r²SCAN+rVV10 with HSE06 band edges predicts that orthorhombic AgCu2PS4 (110) on a monoclinic As2Te3 (001) substrate, fit 3 has a valence offset (film less substrate) of -0.482 eV and a conduction offset (film less substrate) of 1.35 eV.
r²SCAN+rVV10 with HSE06 band edges predicts that hexagonal K3P (0001) on a cubic ZnS (110) substrate has a valence offset (film less substrate) of 3.21 eV and a conduction offset (film less substrate) of 0.678 eV.
r²SCAN+rVV10 with HSE06 band edges gives tetragonal SrTiN2 (001) on a cubic InP (100) substrate a valence offset (film less substrate) of 0.930 eV and a conduction offset (film less substrate) of 1.47 eV.
r²SCAN+rVV10 with HSE06 band edges predicts that monoclinic SrNb2O6 (101) on a tetragonal GeO2 (100) substrate has a valence offset (film less substrate) of -0.174 eV and a conduction offset (film less substrate) of 0.586 eV.